First-principles data

PBEsol gives randomly distributed Pd_Cu substitutional defects in Cu (copper) (#225) (N_defects/N_sites = 5.8/100) a minimum Pd–Pd nearest-neighbor distance of 2.64 Å, a minimum interatomic distance r_min for Pd-Cu pairs of 2.51 Å and a minimum Cu–Cu nearest-neighbor distance of 2.46 Å.